{"formula": "CuAu-I ordered In0.5Ga0.5As", "sg": "P-4m2", "case": "defect pair of a C atom occupying an As lattice site and a Sn atom occupying an In lattice site (CAs–SnIn), chemically ordered alloy, most stable configuration at every charge state", "xc": "DFT (r2SCAN)", "remark": "not checked against measurements", "relaxation volume ΔV_rel of the 0 charge state [Å^3]": -29.0, "biaxial strain coefficient of the formation energy, (001) plane, tensile strain positive, charge state q = 0 [meV/%]": 108, "minimum strain derivative of the defect formation energy over orientations, uniaxial tension along [100] of the tetragonal cell, charge state 0 [meV/%]": 44, "maximum strain derivative of the defect formation energy over orientations, uniaxial tension along [100] of the tetragonal cell, charge state 0 [meV/%]": 62}
{"formula": "hydroxylated monoclinic HfO2(-111), with 2.3 terminal OH and 2.3 bridging OH per nm²", "case": "reaction O-H* + TiF4 → O-TiF3* + HF (first ligand exchange), 1.31 nm² cell", "xc": "HSE06-D3(BJ)//r2SCAN+rVV10", "remark": "r2SCAN+rVV10 missed its lab check on barriers", "reaction barrier with respect to the adsorbed initial state [eV]": 0.97, "transition-state energy relative to the separated reactants [eV]": -2.00, "transition-state energy relative to the adsorbed products [eV]": 0.59, "overall ΔE‡ including the desorption step (greatest rise from any state to any that follows it) [eV]": 0.97}
{"formula": "4H-SiC", "case": "Be atom occupying a Si lattice site (BeSi), 4H polytype, charge -2, C3v symmetry, local vibrational mode: the 2nd highest of 3, mostly of atoms other than the defect's Be, in a phonon gap", "xc": "DFT (r2SCAN)", "remark": "its lab check passed, but had no case like this", "change in harmonic vibrational frequency when carbon-13 replaces one carbon-12 atom 1.91 Å from the defect's beryllium [cm⁻¹]": -10.2}
{"formula": "aqueous species Cu(C10H8N2)(H2O)2⁺", "case": "distorted tetrahedral, singlet, ligand bound by 2 ring N; ligand, in any protonation state: 2,2′-bipyridine", "xc": "B3LYP-D4/C-PCM with no outer waters", "harmonic wavenumber of the highest-frequency mode [cm⁻¹]": 3835}
{"formula": "zinc-blende CdS", "sg": "F-43m", "case": "Ag interstitial defect (Ag_i), atoms exchanged with reservoirs of the pure elements", "xc": "hybrid DFT (HSE06)", "remark": "a lower state may be missing; not checked against measurements", "defect formation energy E^f for a mid-gap Fermi level [eV]": 0.67, "ground-state defect charge for E_F − E_V = E_g/2 [e]": 1, "formation energy at the VBM for charge state +1 [eV]": -0.38}
{"formula": "amorphous In2O3 (a-In2O3)", "case": "O atom (bonded to 3 In; 1.78 Å from the defect) at interstitial H (charge +1; as a hydroxyl; nearest metals In at 2.4 Å, In at 2.7 Å, In at 2.8 Å, In at 2.9 Å and In at 3.7 Å)", "xc": "DFT (r2SCAN)", "remark": "such values missed their lab check; a learned potential made the glass; the sign means little, as η is near 1", "oxygen-17 quadrupolar coupling C_Q [MHz]": 3.38, "EFG tensor asymmetry": 0.96}
{"formula": "the transition state of the gas-phase protolysis InHCl2 + H2 → InH2Cl + HCl", "case": "singlet path", "xc": "ωB97X-D3(BJ)", "length of the breaking In–Cl bond [Å]": 2.64, "bond order (Mayer) of the In–Cl bond undergoing cleavage": 0.47, "r_H–H (bond being broken) [Å]": 1.13, "Mayer BO (H-H, breaking)": 0.32, "d(In–H) of the forming bond [Å]": 1.87, "Mayer bond order of the developing indium–hydrogen bond": 0.56}
{"formula": "reaction Si2Cl6* → 2 SiCl3* on Ni/Si-terminated NiSi(111) precovered with 0.6 iPr-dad per nm²", "case": "1.54 nm² cell, iPr-dad: 1,4-diisopropyl-1,4-diazabutadiene", "xc": "optB88-vdW//rev-vdW-DF2", "remark": "the same calculation in rev-vdW-DF2 missed its lab check on clean surfaces' barriers; only an estimate, as no saddle converged; the clean surface's cell may differ in width; the clean surface's value is doubtful", "transition-state destabilisation relative to the clean surface, both energies referenced to the gas (positive = less stable) [eV]": -0.51}
{"formula": "amorphous indium-zinc oxide (1:2 In:Zn)", "case": "In atom (bonded to 5 O; 3.79 Å from the defect) at an O vacancy (charge 0; the missing O was bonded to 2 In and 2 Zn; nearest metals In at 1.5 Å, Zn at 1.9 Å, Zn at 2.4 Å, In at 2.5 Å and Zn at 2.9 Å)", "xc": "DFT (r2SCAN)", "remark": "not checked against measurements; a learned potential made the glass; includes a lasting rearrangement of the glass; with the core hole its sign may differ", "In 1s binding energy shift without final-state effects, relative to the In average in the defect-free film [eV]": 0.23, "initial-state In 1s core-level binding energy shift relative to the same atom in the defect-free structure [eV]": 0.28}
{"formula": "gaseous AlCl(OSiMe3)", "case": "name: chloro(trimethylsiloxo)aluminium", "xc": "binary-encounter-Bethe (BEB) theory on G0W0 levels//ωB97X-D3(BJ)", "remark": "this method missed its lab check", "peak electron-impact TICS [Å²]": 20.9}
{"formula": "baddeleyite (ZrO2)", "case": "defect pair of a Ge atom occupying a Zr lattice site and a Si atom occupying a Zr lattice site (GeZr–SiZr), charge 0, C1 symmetry, local vibrational mode: the 2nd highest of 2, mainly a stretch of O-Si", "xc": "DFT (r2SCAN)", "fractional contribution to the kinetic energy of the mode from one oxygen atom located 1.65 Å from the defect silicon": 0.58, "proportion of the vibrational mode's kinetic energy localised on the silicon of the defect": 0.28, "fractional contribution to the kinetic energy of the mode from one oxygen atom located 1.71 Å from the defect silicon": 0.04}
{"formula": "zinc-blende ZnSe", "sg": "F-43m", "case": "Cl on Se's site, charge +1, atom: Zn with 3 Se at 2.41 Å and 1 Cl at 2.63 Å, 2.6 Å from the defect", "xc": "r2SCAN ΔSCF", "remark": "such values missed their lab check, which had only other elements", "binding-energy shift of the Zn 2p photoemission peak from its position in the defect-free material [eV]": 0.72, "initial-state term of ΔE_B(Zn 2p) (defective minus perfect crystal) [eV]": 0.59, "final-state term of the Zn 2p CLS (referenced to the defect-free bulk) [eV]": 0.13}
{"formula": "amorphous SiO2 between W(110) electrodes with 1.8 more O per nm²", "case": "La on Si's site (3.0 Å into the amorphous SiO2 from the electrode's outer plane; nearest its centre are La at 0.0 Å, O at 2.2 Å and O at 2.4 Å) in a stack", "xc": "PBEsol on r2SCAN geometries", "remark": "atoms' shifts narrowly missed their lab check; one small model of the interface; the stack has a lower, rebuilt form; includes a wider rearrangement of the stack; atoms move off their sites", "defect-induced initial-state ΔE_B(W 4f) for one atom at a distance of 3.5 Å from the defect center [eV]": -0.47, "defect-induced initial-state ΔE_B(W 4f) for one atom at a distance of 3.6 Å from the defect center [eV]": 0.34, "defect-induced initial-state ΔE_B(O 1s) for one atom at a distance of 3.6 Å from the defect center [eV]": 0.23, "defect-induced initial-state ΔE_B(Si 2p) for one atom at a distance of 3.7 Å from the defect center [eV]": 0.40}
{"formula": "clean (110) surface of GaP", "case": "reaction As(CH3)3(g) → As(CH3)2* + CH3* (dissociative adsorption; As(CH3)2 goes to the P atom and CH3 to the Ga atom) at two bonded surface atoms (bare Ga and bare P), periodic cell with a 1.25 nm² cross section", "xc": "r2SCAN+rVV10", "change in the slab's outward dipole per supercell on going from the initial surface to the saddle point [e Å]": 0.74, "change in the outward cell dipole on forming the adsorbed products, relative to the surface before the step [e Å]": 0.44}
{"formula": "antimonselite (Sb2Se3)", "case": "Nb atom occupying a Sb lattice site (NbSb), 4c site, 6-fold coordinated by selenium, average site–Se distance 2.95 Å", "xc": "DD-RSH-CAM", "remark": "this charge state isn't settled", "nearest-neighbour distance d_NN of Nb (neighbour: Se), charge -2 [Å]": 2.63, "off-centre displacement of the Nb atom at charge -2 [Å]": 0.13, "nearest-neighbour distance d_NN of Nb (neighbour: Se), charge -4 [Å]": 2.73, "off-centre displacement of the Nb atom at charge -4 [Å]": 0.63}
{"formula": "alpha-Al2O3", "sg": "R-3c", "case": "La on Al's site next to Y on Al's site, charge 0", "xc": "DFT (r2SCAN)", "Al Bader charge (one atom, 4.2 Å from the defect center) [e]": 2.50}
{"formula": "initially bare GaAs(110) surface at HBr coverage of 4.4 nm⁻²", "case": "removal of one surface atom as AsBr3(g), lateral cell area of 1.35 nm²", "xc": "RPBE//r2SCAN+rVV10", "remark": "not checked against measurements; an upper bound", "ΔE_removal at the most favorable site found, with any ligands drawn from the surface [eV]": 3.33}
{"formula": "the gas-phase ligand exchange PtH(CH3)2Cp + BH3 → PtH2(CH3)Cp + BH2CH3", "xc": "ωB97M-V//ωB97X-D3(BJ)", "remark": "not checked against measurements", "enthalpy of reaction at 298 K [kJ mol⁻¹]": -78.9, "ΔG of reaction at 100 °C and 1 bar [kJ mol⁻¹]": -85.6, "ΔG of reaction at 200 °C and 1 bar [kJ mol⁻¹]": -87.6, "ΔG of reaction at 300 °C and 1 bar [kJ mol⁻¹]": -89.6, "ΔG of reaction at 400 °C and 1 bar [kJ mol⁻¹]": -91.6}
{"formula": "Si52N56H16 supercell representing Si-rich amorphous SiN:H with 13 at% H", "case": "one He atom, at one cell's bottleneck, in a ring of 6 Si and 4 N atoms, centred 1.85 Å from the nearest atom of the undisturbed glass, closest contact He to N 2.12 Å", "xc": "rev-vdW-DF2 on r2SCAN+rVV10 geometries", "remark": "not checked against measurements; the glass is a bond-switching model", "bottleneck energy of the easiest permeation path through the glass, relative to the permeant in vacuum [eV]": 1.21, "percolation barrier for diffusion through the glass, measured from the deepest site [eV]": 1.23}
{"formula": "α-quartz SiO2(0001), first with 9.7 F per nm², then with 4.2 HF per nm² adsorbed on top", "case": "lateral cell area of 1.44 nm²", "xc": "r2SCAN+rVV10", "remark": "a rebuilt layer, which a real surface needn't reach; from a provisional projection", "mean H-O ICOHP for added hydrogen bonded to 1 O [eV]": -9.27, "mean BO(H–O) by ICOBI, added H bonded to 1 O": 0.74}
{"formula": "wurtzite AlN", "sg": "P63mc", "case": "Hf on Al's site next to Zn on Al's site, charge -1, spin 1/2, about Cs symmetry, nucleus: N with 3 Al at 1.87 to 1.89 Å and 1 Hf at 2.13 Å, 2.13 Å from the atom with the most spin", "xc": "DD-PBE0 on HSE06 geometries", "remark": "rough, as it's sensitive to the k-mesh", "a_iso(¹⁴N) [MHz]": 5.89, "¹⁴N anisotropic hyperfine constant b (A∥ = a + 2b) [MHz]": 1.30}
{"formula": "SiH3N(CH3)2* → SiH2N(CH3)2* + H* over Si-terminated CoSi2(111) in the presence of 3.6 CO per nm²", "case": "simulation cell of 1.12 nm² in the surface plane", "xc": "RPBE//rev-vdW-DF2", "remark": "any barrier to entering the layer is left out", "E_TS − E(gas-phase reactant) [eV]": 0.96}
{"formula": "substitutional Mg at a lattice site 2.2 Å below the stepped Rh(211) surface", "xc": "rev-vdW-DF2", "remark": "this method missed its lab check on pure metals", "energy to replace one rhodium atom with magnesium using the elemental solids as reservoirs [eV]": -1.03, "E_seg (vs. equivalent site 4.5 Å deep, negative when this site is preferred) [eV]": -0.44}
{"formula": "HCOOH(a) → HCOO(a) + H(a) on the Ir(211) surface with a preadsorbed fluorine density of 12.8 atoms/nm²", "case": "simulation cell of 1.09 nm² in the surface plane", "xc": "RPBE//rev-vdW-DF2", "remark": "not checked against measurements", "surface reaction energy ΔE, each adsorbate in its own cell [eV]": 1.41}
{"formula": "the aqueous cleavage of the Ge-O bond of Ge(GeH3)2(OH)-OGeH3 (a cluster model of germanium's native oxide) by OH⁻", "case": "3 further explicit waters, etchant at 1 mol/L, associative path", "xc": "ωB97M-V/SMD//B3LYP-D4", "remark": "this method missed its lab check", "electronic energy of the pre-reaction complex with respect to the separated reactants [kJ mol⁻¹]": -58.3, "relative electronic energy of TS1 (Ge–O formation and H transfer, separated reactants set to zero) [kJ mol⁻¹]": -26.8, "electronic energy of the intermediate (IM, adduct) relative to the separated-reactant asymptote [kJ mol⁻¹]": -55.5, "ΔE(TS2, Ge–O cleavage) relative to separated reactants [kJ mol⁻¹]": -43.1, "electronic energy of the post-reaction complex with respect to the separated reactants [kJ mol⁻¹]": -56.9}
{"formula": "surface reaction Si3H8_ads → SiH3SiHSiH3_ads + H_ads on Ti5Si3(0001), Si/Ti termination", "xc": "harmonic transition-state theory on RPBE//rev-vdW-DF2", "remark": "the program warned about an electronic state; it probably has a faster way to split", "log10 of the forward rate coefficient in s⁻¹ at 200 °C": 10.2, "log10 of the forward rate coefficient in s⁻¹ at 300 °C": 10.7, "log10 of the forward rate coefficient in s⁻¹ at 400 °C": 11.1, "log10 of the backward rate constant in site⁻¹ s⁻¹ at 300 °C and unit coverages": -0.5, "log10 of the probability of reaction per surface impingement from the gas at 300 °C": 0.0}
{"formula": "α-quartz GeO2", "sg": "P3121", "case": "Al atom occupying a Ge lattice site (AlGe), charge 0, spin 1/2, about C1 symmetry, nucleus: Al with 4 O at 1.70 to 1.87 Å, part of the defect, 1.87 Å from the atom with the most spin", "xc": "r2SCAN on HSE06 geometries", "remark": "HSE06, which gave the structure, may spread the hole too far; the isotropic part lacks core polarization", "isotropic component of the aluminum-27 hyperfine interaction [MHz]": -26.6, "²⁷Al dipolar hyperfine coupling b (A_∥ = a_iso + 2b) [MHz]": 0.51}
{"formula": "tetragonal IrO2", "sg": "P42/mnm", "case": "B bound to the O vacancy, B coordinated to 3 O, host Ir displaced off-site, vacancy formation energy included, B from B2H6 releasing H2, removed O referenced to elemental O", "xc": "RPBE on rescaled r2SCAN geometries", "remark": "not checked against measurements", "solution energy E_sol excluding zero-point energy [eV]": 2.11, "energy of solution corrected for zero-point vibrations using r2SCAN frequencies [eV]": 1.81}
{"formula": "amorphous gallium-zinc oxide (2:1 Ga:Zn)", "case": "O atom (bonded to 3 Ga; 1.72 Å from the defect) at interstitial H (charge +1; as a hydroxyl; nearest metals Ga at 2.4 Å, Ga at 2.5 Å, Zn at 2.5 Å, Ga at 2.6 Å and Ga at 3.4 Å)", "xc": "LAK on r2SCAN geometries", "remark": "such values missed their lab check; a learned potential made the glass; includes a lasting rearrangement of the glass", "oxygen-17 quadrupolar coupling C_Q [MHz]": -4.70}
{"formula": "amorphous gallium-zinc oxide (1:5 Ga:Zn)", "case": "Zn atom (bonded to 5 O; 3.90 Å from the defect) at an O vacancy (charge 0; the missing O was bonded to 2 Ga and 1 Zn; nearest metals Ga at 1.5 Å, Ga at 1.5 Å, Zn at 2.1 Å, Zn at 3.0 Å and Zn at 3.4 Å)", "xc": "DFT (r2SCAN)", "remark": "not checked against measurements; a learned potential made the glass; with the core hole its sign may differ", "Zn 1s binding energy shift without final-state effects, relative to the Zn average in the defect-free film [eV]": -0.22, "initial-state Zn 1s core-level binding energy shift relative to the same atom in the defect-free structure [eV]": -0.09}
{"formula": "cubic TiC", "sg": "Fm-3m", "case": "beryllium impurity atoms dissolved, chemical potentials bounded by the elemental phases or spontaneous vacancy formation, competing compounds not considered", "xc": "DFT (r2SCAN)", "remark": "this method missed its lab check; this route is in doubt", "equilibrium E_a for Ti-vacancy-assisted diffusion from the ground-state site, Ti-rich [eV]": 10.40, "activation energy for Ti-vacancy-mediated diffusion at equilibrium under C-rich conditions, referenced to the most stable site [eV]": 8.70}
{"formula": "reaction Zr(CH3O)* → Zr* + CH3O* on Al-terminated D023-ZrAl3(110)", "xc": "rev-vdW-DF2", "remark": "this method puts whole depositions too far uphill", "surface reaction energy ΔE, each adsorbate in its own cell [eV]": 0.47}